Crystal, Symmetry, Case, Theory, Average nearest-neighbour interatomic distance [angstrom], Shortest center-to-vertex distance in the Ti coordination polyhedron [angstrom], d_max from Ti to its first coordination shell [angstrom]
Ti₃Mo₃Al₄, Amm2, applied [001]–[100] shear of +1.12%, PBEsol, 2.536, 2.558, 3.345